## C$_{32}$H$_{34}$BO$_{4}$N (P1)
r2SCAN+D4 results
B$_{0}$: 8 GPa

## YCu$_{3}$I$_{6}$ (Pmn2$_{1}$)
r2SCAN+rVV10 results
B$_{0}$: 18 GPa

## Zr$_{3}$Si$_{4}$Se (Pmmn)
r²SCAN results
B$_{0}$: 124 GPa

## CaPbV$_{2}$O$_{8}$ (C2)
r²SCAN results
B$_{0}$: 100 GPa

## AgAsS2 (P-1)
r2SCAN+rVV10 results
B$_{0}$: 33 GPa

## Ni4Zn2AlGe (P4/mmm)
GGA-PBEsol results
B$_{0}$: 176 GPa

## K3Zn4InF12 (Im-3m)
r2SCAN+rVV10 results
B$_{0}$: 89 GPa

## niobium(IV) carbide (NbC) (P6$_{3}$/mmc)
r²SCAN results
B$_{0}$: 312 GPa
lab value: NbC (Fm-3m): bulk modulus 296 GPa

## chalcopyrite Ga$_{0.5}$Al$_{0.5}$P
r2SCAN+rVV10 results
B$_{0}$: 91 GPa

## GeSi$_{64}$ (P$\bar{4}$3m)
r²SCAN results
B$_{0}$: 95 GPa

## HfTi$_{2}$Sn$_{3}$B$_{2}$O$_{9}$N$_{2}$ (P312)
r²SCAN results
B$_{0}$: 40 GPa

## ordered CsSbTe$_{0.25}$S$_{1.75}$ (P$\bar{1}$)
r2SCAN+rVV10 results
B$_{0}$: 18 GPa